First-principles data

optB88-vdW on rev-vdW-DF2 geometries gives an ordered monolayer of the phosphonic acid C10H6F17O3P (R-PO(OH)2 → RPO3* + H2, R = 1H,1H,2H,2H-perfluorodecyl) on bare Cu(100) substrate (surface density 2.25 molecules per nm², 1 in each cell) (remark: not checked against measurements; noisy by about 0.05 eV) a work function Φ of the uncoated substrate of 4.85 eV.